Crystal  Space group  Case  Theory  Result
Mg2AgGaTe3Se  Cm  Cm order with 50% unlike pairs  HSE06  theoretical band gap 1.49 eV
CaInF6  Fm-3m  +1.5% biaxial strain in the (001) plane  r2SCAN  mean in-plane stress, positive in tension 1.923 GPa
V2CoIrSi2  #115  under uniaxial strain of +2% in the [110] direction  r2SCAN  energy relative to the unstrained cell 3.613 meV/atom; uniaxial stress, positive in tension 4.068 GPa
Zr2Co3Ni  R-3m  -  optB88-vdW  density of states within about 0.2 eV of the Fermi level 1.237 states/eV per atom